Calculated properties

Calculations on a two-dimensional (2D) nanosheet of TiP2O6F2 [P-3, trigonal] (layer number N = 1) with HSEsol yield an electron affinity χ of 4.7 eV.
Calculations on a two-dimensional (2D) nanosheet of RhClI2 [C2/m, monoclinic] (layer number N = 1) with LDA yield an electron affinity χ of 4.5 eV.
Calculations on In2Ga3PSb4(11-20) surface [R3m, rhombohedral] (d_slab = 4.3 Å) with r²SCAN yield an electron affinity χ of 3.8 eV.
With r²SCAN, we obtain for a two-dimensional (2D) nanosheet of ordered PtSe1.4Te0.6 [Cm, monoclinic] (layer number N = 1) (remark: doubtful) an electron affinity χ of 4.6 eV.
With r²SCAN, we obtain for Ga2Al2NP3(010) surface [Cm, monoclinic] (d_slab = 9.1 Å) (remark: doubtful: the cell isn't fully relaxed) an electron affinity χ of 4.2 eV.
With r²SCAN+D3(BJ), we obtain for a two-dimensional (2D) nanosheet of α-TiCl3 (2-layer) an electron affinity χ of 5.1 eV.
Calculations on CdSnO2(001) surface [P2_1/m, monoclinic] (d_slab = 15.3 Å) with r²SCAN yield an electron affinity χ of 4.0 eV.
Calculations on the (001) surface of IrPTe [P21/c] (12.1 Å film) with vdW-DF-C09 yield an electron affinity χ of 4.6 eV.
Calculations on NaTmS2O8(010) surface [P2_1/m, monoclinic] (d_slab = 10.3 Å) with PBEsol yield an electron affinity χ of 6.9 eV.
With HLE17, we obtain for a sheet of ScInTe3 [Cmc21] (2 layers) an electron affinity χ of 5.7 eV.
With r²SCAN, we obtain for Cs2TlVSe4(100) surface [I-42m, tetragonal] (d_slab = 12.7 Å) an electron affinity χ of 3.8 eV.
Calculations on a two-dimensional (2D) nanosheet of Sb6STe8 with HSE06 (remark: doubtful) yield an electron affinity χ of 4.4 eV.
Calculations on AlB2PAs2(100) surface [Imm2, orthorhombic] (d_slab = 5.3 Å) with HLE17 yield an electron affinity χ of 6.3 eV.
Calculations on the (010) surface of InAl2P2As [Cm] (10.0 Å film) with LDA yield an electron affinity χ of 4.6 eV.
Calculations on ordered ZnS0.75Te0.25(11-20) surface [R3m, rhombohedral] (d_slab = 3.9 Å) with HSE12s+SOC yield an electron affinity χ of 2.8 eV.
Calculations on cotunnite PbCl2(001) surface [Pnma, orthorhombic] (d_slab = 19.9 Å) with HSE06 yield an electron affinity χ of 3.9 eV.